Within DFT-r2SCAN, the (0001) surface of Hf3Nb2Ga3 (P63/mcm) (ending in half a plane of Nb over Hf3Ga3) is found to have an outer atoms move out from slab middle (Nb) of -0.20 Å.